LaMgSi2 (space group #141), (110) face, 7.6 Å film by r2SCAN+SOC (remark: doubtful: it includes the strain energy of another functional's geometry) => surface energy 1.1 J/m2
Pb7Na2Cs6Sb (space group #1), far pair by r2SCAN meta-GGA (remark: doubtful) => interaction energy of the pair (negative for attraction) 0.094 eV
MgPt3O6 (space group Cmmm), Ca substituting for Mg, 1 in 6 by r2SCAN meta-GGA => lattice constant a 7.121 Å, lattice constant b 9.951 Å, lattice constant c 3.195 Å, mean distance from the doped site to its 8 nearest neighbours 2.382 Å, change in volume per atom 1.036 %
Nb6Ru7 (space group R-3m), (10-11) surface, 8.7 Å film by r2SCAN meta-GGA => surface energy 2.6 J/m2
UBaSi2O8 (space group #63), neutral O monovacancy (site 2 of 5), 24-atom cell by DD-r2SCANH => computed gap between filled and empty levels 2.452 eV, net spin moment of the cell 2 μB
Al4Ir7RuTi4 (space group #12), close pair by r2SCAN meta-GGA => density of states within about 0.4 eV of the Fermi level 0.275 states/eV per atom, interaction energy of the pair (negative for attraction) 0.048 eV
tellurium (Te) (space group #221), (001) face, 16.2 Å film by HSE06 hybrid DFT => density of states within about 0.2 eV of the Fermi level 0.566 states/eV per atom
AlRu4Ta2Ti (space group #123) by r2SCAN meta-GGA => lattice constant a 3.102 Å, lattice constant c 12.29 Å, density 11.81 g/cm³, mean distance to the nearest neighbour 2.665 Å, shortest distance between two atoms 2.652 Å
Ni3Pt4W2 (space group #12), (001) face, 15.1 Å film by r2SCAN meta-GGA => mean distance to the nearest neighbour 2.565 Å, distance between the film's outermost nuclei 14.01 Å, shortest distance between two atoms 2.476 Å
WFe2Ni (space group I-4m2), (100) surface, 3.6 Å film by PBEsol+SOC => work function 4.6 eV
Sn4CaSr3O12 (space group #6), neutral O monovacancy (site 2 of 8), 40-atom cell by r2SCAN+D3(BJ) => computed widest gap near the Fermi level 1.478 eV, computed gap between filled and empty levels 1.478 eV
W6PCl17 (space group #44), neutral interstitial F atom, 24-atom cell by rVV10 (remark: doubtful: the result may have an error that comes from the set-up or the analysis) => largest spin moment on one atom 0.477 μB
ZnTaTi2 (space group #123), (110) face, 9.1 Å film by AM05 (remark: doubtful: the cells may differ in a second way, such as a distortion that only some of them made, so their differences needn't come from the stated change) => work function 3.8 eV
WTiO4 (space group P21212) by GGA-PBEsol => volume 11 Å³/atom
Sn8PdAgNi4 (space group #12) by HISS => computed band gap 0.0 eV
GaMn3Hf2 (space group #194) by r2SCAN meta-GGA => lattice constant a 4.925 Å, lattice constant c 8.183 Å
Co2Ge3 (space group #15), (010) face, 7.4 Å film by HSE06 hybrid DFT => work function 4.5 eV
V2Ta3C5 (space group #139) by r2SCAN+SOC => density of states within about 0.2 eV of the Fermi level 0.488 states/eV per atom
Ga3PdCa3Ge2 (space group #157), neutral Ge-on-Pd antisite, 54-atom cell, from the pure elements by mBEEF (remark: doubtful: it includes the strain energy of another functional's geometry) => formation energy 1.2 eV
NiCo2Fe3 (space group #156), (11-20) face, 6.1 Å film by r2SCAN meta-GGA (remark: not the ground state) => surface energy 2.4 J/m2
HgCdZn2Te4 (space group #121) by HSE06 hybrid DFT => volume 32 Å³/atom
magnesium oxide (MgO) (space group #186), (11-20) face, 6.5 Å film by SCAN => electron affinity 2.3 eV [experiment: MgO (Fm-3m): electron affinity = 1 eV]
Ni5Si2 (space group #66) by r2SCAN-L => density of states within about 0.4 eV of the Fermi level 0.603 states/eV per atom
Cu8P (space group #139), neutral Cu monovacancy (next to 11 Cu and 1 P), 27-atom cell by GGA-PBEsol => density of states within about 0.4 eV of the Fermi level 0.331 states/eV per atom
Mn10FeOs (space group P1) by vdW-DF-cx (remark: doubtful: it includes the strain energy of another functional's geometry) => energy of mixing from Mn5Fe and Mn5Os in the Cm structure -4.865 meV/atom
MgBa2SeO6 (space group #225), (110) face, 11.2 Å film by DFT-LDA (remark: doubtful: it includes the strain energy of another functional's geometry) => surface energy 1.3 J/m2
CuCo (space group #129) by MACE-MPA-0 (machine-learned potential) => shear modulus (Hill average) 65.96 GPa, Young's modulus (Hill average) 171.4 GPa, elastic constant C11 194.2 GPa, elastic constant C12 117.5 GPa, elastic constant C13 118.7 GPa, elastic constant C33 183.4 GPa
AlCu2Ba (space group #59), (010) face, 3.5 Å film by PET-MAD-S 1.6 (machine-learned potential) => surface energy 1.1 J/m2
Fe2Mn4GeSi (space group #115), neutral Ge-on-Mn antisite (site 1 of 3), 32-atom cell, from the pure elements by PET-OMat-S (machine-learned potential) => formation energy 0.7 eV
Tl5Te2Br (space group #140) by DSH => computed widest gap near the Fermi level 0.506 eV, computed gap between filled and empty levels 0.506 eV
Cd3Se2Te (space group Imm2), (010) surface, 13.2 Å film by r2SCAN+SOC => electron affinity 4.2 eV
PtSnS2Te2 (space group #156), S-site Br (site 1 of 2), 1 in 8 by HSE06+D3(BJ) => density of states within about 0.4 eV of the Fermi level 0.283 states/eV per atom